First-principles data

Crystal; Symmetry; Case; Theory; Result; experimental value
GaIn₂Ag₃O₆; C2/m; -; r2SCAN; calculated E_g^dir 0.877 eV; -
Al₃InP₃As; Pm; -; r²SCAN+SOC; calculated E_g^dir 2.023 eV; -
TaTlSr₂O₆; Fm3̄m; -; DD-r²SCANH; calculated E_g^dir 5.597 eV; -
Ca₂KRbAs₂; P4mm; same cell size and shape as RbKCa₂P₂; DD-RSH-CAM; calculated E_g^dir 2.768 eV; -
rock salt NaCl; Fm3̄m; +2.4% isotropic strain within the (110) plane; PBEsol; calculated E_g^dir 4.796 eV; unstrained NaCl (NaCl structure, Fm-3m): band gap = 8.5 eV (approximate value)
Al6PAs5; P-4m2; -; GW (G0W0 from r²SCAN); calculated E_g^dir 2.238 eV; -
HgMgAg₂F₆; R3̄; -; rev-vdW-DF2; calculated E_g^dir 0.856 eV; -
Zn6S5O; Pm; -; AM05; calculated E_g^dir 1.197 eV; -
Cu₂LiTlBr₄; I222; -; HSEsol; "calculated E_g^dir 3.644 eV; harmonic average of the effective mass of holes over crystal directions 1.097 m_e; Voigt–Reuss–Hill shear modulus 5.71 GPa; polycrystalline Young's modulus (Hill) 15.17 GPa; Poisson's ratio (Voigt–Reuss–Hill average) 0.330; v_L (polycrystal) 2.109 km/s"; -
cubic ZnTe; -; -0.5% isotropic strain within the (001) plane; HSE06; calculated E_g^dir 2.260 eV; unstrained ZnTe (sphalerite, F-43m): band gap = 2.2 eV
InAl3Sb4; I-42m; +2% biaxial strain in the (100) plane, other dimensions held; DD-r²SCANH; calculated E_g^dir 1.457 eV; -
Cd3BeSeTe3; R3m; -; HSE06; calculated E_g^dir 1.340 eV; -